Computed values

Task: estimate the vdW-DF3-opt2 result for the (11-20) surface of Au2AgZn (space group R-3m) (8.6 Å film).
Answer: calculated band gap 0.0 eV

Task: estimate the PBEsol+SOC result for the (10-11) surface of Ti7Co6 (space group R-3m) (4.2 Å film) (remark: doubtful: it includes the strain energy of another functional's geometry).
Answer: γ_surf 2.8 J m⁻²

Q: What does HSE06 give for the (101) face of scheelite-type VYO4 (9.1 Å film)?
A: The mean nearest-neighbor separation is 1.786 Å, the separation of the film's two opposite outermost atomic planes is 8.166 Å and the shortest interatomic distance d_min is 1.659 Å.

Task: estimate the r2SCAN result for TaZr7C4N4 (space group Pm, monoclinic).
Answer: near-Fermi-level density of states (DOS, window half-width ≈ 0.4 eV) 0.291 states/eV per atom